Calculations on a 4-atom Mg cluster on Ti(0001) (lowest flat-lying form) with DFT-PBEsol (remark: the program warned about an electronic state; the slab's magnetism may be an artefact) yield a minimum intra-cluster Mg-Mg bond length of 3.24 Å, a nearest-neighbour distance to surface Ti of 2.67 Å, a ms of the cluster (Hirshfeld, net) of 0.0 Bohr magnetons and an E_adh (vs. isolated cluster at its as-adsorbed geometry, positive if bound) of 7.74 eV. With r²SCAN+rVV10, we obtain for Mg_4/α-cristobalite SiO2(101), F coverage 4.9 per nm² (most stable flat-lying geometry) (remark: the flat form may be barely stable, or a saddle; the flat form isn't level) a minimum intra-cluster Mg-Mg bond length of 3.19 Å, a nearest-neighbour distance to surface F of 3.48 Å, a cluster net charge from Bader analysis of 0.18 e, a ms of the cluster (Hirshfeld, net) of 0.0 Bohr magnetons and an E_adh (vs. isolated cluster at its as-adsorbed geometry, positive if bound) of 0.38 eV. With r²SCAN+rVV10, we obtain for Mg_4 on clean rutile TiO2(110) (most stable isomer not lying flat on the surface) (remark: depends on the slab's thickness) a minimum intra-cluster Mg-Mg bond length of 2.93 Å, a nearest-neighbour distance to surface O of 1.95 Å, a cluster net charge from Bader analysis of 3.66 e, a ms of the cluster (Hirshfeld, net) of 0.0 Bohr magnetons and an E_adh (vs. isolated cluster at its as-adsorbed geometry, positive if bound) of 7.75 eV. Calculations on a 2-atom Mg cluster on bare CoSi2(111), ending in a Si-Co-Si trilayer (most stable flat-lying geometry) with r²SCAN+rVV10 yield a minimum intra-cluster Mg-Mg bond length of 3.87 Å, a nearest-neighbour distance to surface Si of 2.58 Å, a cluster net charge from Bader analysis of 3.03 e, a ms of the cluster (Hirshfeld, net) of 0.0 Bohr magnetons and an E_adh (vs. isolated cluster at its as-adsorbed geometry, positive if bound) of 5.96 eV. With DFT-PBEsol, we obtain for Mg_4/θ-TaN(0001)-Ta (clean surface, Ta-terminated) (most stable isomer not lying flat on the surface) (remark: the heaped form may be barely stable, or a saddle) a minimum intra-cluster Mg-Mg bond length of 3.00 Å, a nearest-neighbour distance to surface Ta of 2.89 Å, a cluster net charge from Bader analysis of 2.44 e, a ms of the cluster (Hirshfeld, net) of 0.5 Bohr magnetons and an E_adh (vs. isolated cluster at its as-adsorbed geometry, positive if bound) of 6.12 eV.